With DD-PBE0 on HSE06 geometries, we obtain for P replacing Si (P(Si)) in α-quartz silica (charge 0, spin 1/2, about C2 symmetry) (remark: this charge is never the stable one) a total oxygen spin population of 0.45 electrons, a total phosphorus spin population of 0.54 electrons and a total silicon spin population of 0.01 electrons.

Calculations on Sn on Zn's site in wurtzite ZnO (space group P63mc) (charge +1, spin 1/2, about C3v symmetry) with PBEsol on HSE06 geometries (remark: probably depends on the cell's size) yield a total oxygen spin population of 0.61 electrons, a total tin spin population of 0.10 electrons and a total zinc spin population of 0.29 electrons.

With r2SCAN on HSE06 geometries, we obtain for Sb replacing Zr (Sb(Zr)) in m-zirconia (charge 0, spin 1/2, about C1 symmetry) (remark: this charge is never the stable one) a total oxygen spin population of 0.61 electrons, a total antimony spin population of 0.32 electrons and a total zirconium spin population of 0.07 electrons.